Hf4CN3 in Pm-3m, neutral Hf vacancy (next to 6 N), 32-atom cell by DFT-PBE -> mean outward displacement of first-shell atoms from the defect site 0.083 Å, largest displacement of a host atom 0.083 Å
rhombohedral LaCr2BO6 in R32, No. 155, neutral chromium antisite on the lanthanum site, 40-atom host supercell by DFT-PBE -> mean outward displacement of first-shell atoms from the defect site -0.592 Å, largest displacement of a host atom 0.636 Å
trigonal ordered Cd0.75Zn0.25S in P3m1, No. 156, neutral cadmium monovacancy (site 1 of 3), 32-atom host supercell by DFT-PBEsol -> mean outward displacement of first-shell atoms from the defect site -0.128 Å, largest displacement of a host atom 0.154 Å
monoclinic Y2Sc3N5 in C2/m, No. 12, neutral nitrogen monovacancy (next to 2 Sc and 4 Y), 30-atom host supercell by DFT-r2SCAN -> mean outward displacement of first-shell atoms from the defect site 0.068 Å, largest displacement of a host atom 0.112 Å
trigonal ordered Si0.5Ge0.375Sn0.125 in P3m1, No. 156, neutral germanium monovacancy (next to 4 Ge), 32-atom host supercell by DFT-PBEsol -> mean outward displacement of first-shell atoms from the defect site -0.214 Å, largest displacement of a host atom 0.323 Å
Pb4S2SeTe in P2/m, neutral Te-on-S antisite (site 1 of 2), 32-atom cell by DFT-PBE -> mean outward displacement of first-shell atoms from the defect site 0.141 Å, largest displacement of a host atom 0.157 Å
hexagonal In3N2As in P63mc, No. 186, neutral nitrogen monovacancy (site 2 of 2), 36-atom host supercell by DFT-PBE -> mean outward displacement of first-shell atoms from the defect site -0.050 Å, largest displacement of a host atom 0.202 Å
Ba3HfNb2O9 in P4/mmm, neutral Ba vacancy (site 2 of 2), 30-atom cell by DFT-r2SCAN -> mean outward displacement of first-shell atoms from the defect site 0.029 Å, largest displacement of a host atom 0.081 Å
Fe6Co5Ni in Pmmm, neutral Co vacancy (site 1 of 3), 24-atom cell by DFT-PBE -> mean outward displacement of first-shell atoms from the defect site -0.099 Å, largest displacement of a host atom 0.107 Å
tetragonal Ti3NbN4 in P4/mmm, No. 123, neutral nitrogen monovacancy (next to 1 Nb and 5 Ti), 32-atom host supercell by DFT-PBE -> mean outward displacement of first-shell atoms from the defect site 0.044 Å, largest displacement of a host atom 0.070 Å
TiSnS3Se in P3m1, neutral Se-on-Sn antisite, 24-atom cell by r2SCAN+D3(BJ) -> mean outward displacement of first-shell atoms from the defect site -0.016 Å, largest displacement of a host atom 0.049 Å
chalcopyrite CuInSe2 in I-42d, No. 122, neutral copper antisite on the indium site, 32-atom host supercell by DFT-PBEsol -> mean outward displacement of first-shell atoms from the defect site -0.200 Å, largest displacement of a host atom 0.206 Å
GaAl4 in P-1, neutral Al vacancy (next to 9 Al and 3 Ga), 35-atom cell by DFT-PBEsol -> mean outward displacement of first-shell atoms from the defect site -0.054 Å, largest displacement of a host atom 0.116 Å
BeAgGaS3 in P-1, neutral Be-on-Ag antisite, 36-atom cell by DFT (LDA) -> mean outward displacement of first-shell atoms from the defect site -0.165 Å, largest displacement of a host atom 1.313 Å
rhombohedral Sc2Ga2AlN5 in R-3m, No. 166, neutral gallium antisite on the aluminum site, 40-atom host supercell by DFT-PBEsol -> mean outward displacement of first-shell atoms from the defect site 0.037 Å, largest displacement of a host atom 0.037 Å
trigonal Pt3TeSe5 in P3m1, No. 156, neutral platinum monovacancy (site 2 of 3), 36-atom host supercell by r2SCAN+D3(BJ) -> mean outward displacement of first-shell atoms from the defect site 0.092 Å, largest displacement of a host atom 0.324 Å